Computed values

* hcp Ru(11-20) with 16.3 O atoms per nm², deposited at random and annealed, mean of 2 samples, 80 Å² surface cell: DFT (r2SCAN) average Ru-O bonding distance, added atoms to substrate atoms 2.00 Å